| crystal | symmetry | case | theory | remark | result |
|---|---|---|---|---|---|
| Sc3O | No. 167 | (10-10)-oriented surface, 8.1-Å-thick slab | DFT-PBEsol | - | surface energy per unit area 1.36 J/m^2 |
| RbSb2Se4 | No. 2 | (001)-oriented surface, 9.3-Å-thick slab | hybrid DFT (HSE06) | - | calculated band gap 2.40 eV |
| Hf3TiPt6Ni6 | Fmm2 | - | BEEF-vdW | doubtful: it includes the strain energy of another functional's geometry | ΔHf -0.77 eV atom⁻¹ |
| tetragonal copper cadmium germanium selenide | - | point defect Cr_Ge, 1/5 substitution | DFT (r2SCAN) | - | a-axis length 5.764 angstrom; unit cell dimension c 11.08 angstrom; mean dopant–neighbour distance over the 4 closest atoms 2.383 angstrom; lattice volume change on a per-atom basis -0.366 % |
| ZnCo2Sc2 | - | (100) film, roughly 10 angstroms thick, using the ordered phase's crystallographic axes, outermost cobalt atoms replaced by iron | hybrid DFT (HSE06) | doubtful | work function φ 3.76 eV |
| Al3Cu2 | No. 164 | point defect Be_Al (6-fold site), 1/18 substitution | DFT-PBEsol | - | density of states within about 0.4 eV of the Fermi energy 0.259 states/eV per atom |
| Cd4AlGa3As4S4 | R3m | - | SevenNet-0 (machine-learned potential) | - | Voigt–Reuss–Hill shear modulus 16.54 GPa; polycrystalline Young's modulus (Hill) 44.84 GPa; C11 73.70 GPa; C12 34.56 GPa; C13 37.76 GPa; C33 103.2 GPa |
| AgPdPtB | No. 160 | (11-20)-oriented surface, 4.6-Å-thick slab | DFT-PBEsol | - | density of states within about 0.2 eV of the Fermi energy 0.405 states/eV per atom |
| D022 vanadium trialuminide | - | point defect Ca_V, 1/9 substitution | PET-OMat-S (machine-learned potential) | - | substitution energy 2.13 eV |
| ZnCd6MgSe8 | No. 111 | point defect Sb_Se (next to 3 Cd and 1 Mg), 1/16 substitution | DFT (r2SCAN) | doubtful | M_tot per cell 0.333 μ_B; largest atomic spin magnetic moment 0.109 μ_B |
| NiCu2Al | I-4m2 | (100) surface, 7.2 Å film | DFT (r2SCAN) | - | surface energy per unit area 1.92 J/m^2 |
| Rb4CsBr5 | No. 139 | (110)-oriented surface, 13.9-Å-thick slab | HISS+SOC | - | electron affinity 1.18 eV |